r2SCAN+rVV10 run on PuHIBr [R3m] finished: VBM-referenced center of mass of the occupied I 5p partial DOS = -2.64 eV, 4p-projected electron count per Br site in the occupied bands = 5.2, VBM-referenced center of mass of the occupied Br 4p partial DOS = -3.60 eV
r2SCAN run on Sc5PtAu2 [Pbam] finished: Vzz at the Pt nucleus = 37.1 ×10²¹ V/m², asymmetry parameter of the electric field gradient at Pt = 0.42, Vzz at the Au nucleus = -31.9 ×10²¹ V/m², asymmetry parameter of the electric field gradient at Au = 0.74, absolute value of eQV_zz/h at the gold nucleus = 422 MHz, highest Au NQR frequency = 229 MHz